{"formula": "Ti4MnSe8", "sg": "No. 166", "case": "P-for-Se substitution (3-fold site), 1 in 16", "xc": "r2SCAN", "near-Fermi-level density of states (DOS, window half-width ≈ 0.4 eV) [states/eV per atom]": 0.426, "spin polarisation in the vicinity of the Fermi level [%]": -13.30, "total spin magnetic moment of the cell [μB]": 8.201, "largest single-site spin moment (m_max) [μB]": 4.129}
{"formula": "Mg3YSc3", "case": "(0001) thin film, about 13 Å thick (on the ordered crystal's own axes)", "xc": "r2SCAN", "work function Φ [eV]": 3.76}
{"formula": "Ta2W4Mo", "sg": "No. 166", "case": "neutral H interstitial, 28-atom cell", "xc": "PBEsol", "near-Fermi-level density of states (DOS, window half-width ≈ 0.4 eV) [states/eV per atom]": 0.390}
{"formula": "CaRuSn", "sg": "No. 129", "case": "(100) facet, 11.3 Å film", "xc": "LDA", "work function Φ [eV]": 3.83}
{"formula": "CaAg2GeF8", "sg": "No. 65", "case": "(010) facet, 3.8 Å film", "xc": "HISS", "electron affinity [eV]": 3.21}
{"formula": "Mn2In3", "sg": "No. 83", "xc": "PBEsol", "remark": "not the ground state", "formation energy per atom [eV/atom]": 0.27}
{"formula": "CdHgZn2Se4", "sg": "No. 6", "case": "Cu-for-Hg substitution, 1 in 4", "xc": "optB88-vdW", "remark": "doubtful", "total spin magnetic moment of the cell [μB]": 0.266, "largest single-site spin moment (m_max) [μB]": 0.066}
{"formula": "L12 TiAl3", "sg": "Pm-3m", "case": "(111) surface, 9.1 Å film", "xc": "rev-vdW-DF2", "remark": "doubtful: it includes the strain energy of another functional's geometry", "surface formation energy [J/m²]": 1.14}
{"formula": "Pd2Te2SeS", "sg": "No. 156", "case": "isolated sheet, 1 layer", "xc": "rVV10", "remark": "doubtful", "work function Φ [eV]": 6.10}
{"formula": "InAlSe2", "sg": "No. 2", "case": "(100) facet, 9.9 Å film", "xc": "HSE06", "computed minimum direct band gap [eV]": 2.072}
{"formula": "WSeTe", "sg": "No. 12", "case": "isolated sheet, 1 layer", "xc": "r2SCAN+D3(BJ)", "near-Fermi-level density of states (DOS, window half-width ≈ 0.2 eV) [states/eV per atom]": 0.235}
{"formula": "CaPdBi", "sg": "No. 216", "case": "(110) facet, 9.5 Å film", "xc": "MS-PBEl", "work function Φ [eV]": 3.38}
{"formula": "Ta5W", "sg": "No. 123", "case": "(110) facet, 9.2 Å film", "xc": "r2SCAN", "average nearest-neighbour interatomic distance [Å]": 2.726, "separation of the film's two opposite outermost atomic planes [Å]": 6.761, "closest atom–atom distance [Å]": 2.684}
{"formula": "Y4PdCu2Zn", "sg": "R-3m", "case": "(11-20) surface, 12.2 Å film", "xc": "SOGGA", "remark": "doubtful: it includes the strain energy of another functional's geometry", "surface formation energy [J/m²]": 1.26}
{"formula": "MoP2", "sg": "No. 4", "xc": "LAK", "near-Fermi-level density of states (DOS, window half-width ≈ 0.4 eV) [states/eV per atom]": 0.156}
{"formula": "CuO", "sg": "No. 131", "xc": "BLYP", "near-Fermi-level density of states (DOS, window half-width ≈ 0.4 eV) [states/eV per atom]": 0.558}
{"formula": "Ru3Pt", "sg": "No. 194", "case": "Pd-for-Ru substitution, 1 in 18", "xc": "HSE06", "energy of substitution [eV]": 0.43}
{"formula": "Rh", "sg": "R-3m", "xc": "rVV10", "near-Fermi-level density of states (DOS, window half-width ≈ 0.2 eV) [states/eV per atom]": 1.551, "mean Fermi speed [10⁵ m/s]": 3.949}
{"formula": "MgZn3Ag2F10", "sg": "No. 8", "xc": "PET-MAD-S 1.6 (machine-learned potential)", "volume [Å3/atom]": 12.7}
{"formula": "FePb2C6N6", "sg": "No. 147", "case": "isolated sheet, 2 layers", "xc": "HSE06", "computed energy band gap [eV]": 4.51}
{"formula": "Mg2GeSe4", "sg": "I-42m", "case": "neutral Mg vacancy, 35-atom cell", "xc": "PBEsol+D3(BJ)", "total spin magnetic moment of the cell [μB]": 1.997, "largest single-site spin moment (m_max) [μB]": 0.154}
{"formula": "MgMn2O8", "case": "W-for-Mn substitution in a sheet, 1 in 6", "xc": "HISS", "total spin magnetic moment of the cell [μB]": 1}
{"formula": "GaAl3Sb4", "sg": "No. 121", "case": "Te-for-Sb substitution, 1 in 20", "xc": "PBEsol", "computed max. energy gap near EF [eV]": 0.720, "computed E_LUMO − E_HOMO [eV]": 0.000}
{"formula": "Ba2MnS3", "sg": "No. 62", "case": "Al-for-Mn substitution, 12.5% Al", "xc": "r2SCAN", "remark": "not the ground state; doubtful: the moment doesn't fit the electron count, so bands are partly filled on this k-mesh", "total spin magnetic moment of the cell [μB]": 34.22, "largest single-site spin moment (m_max) [μB]": 4.271}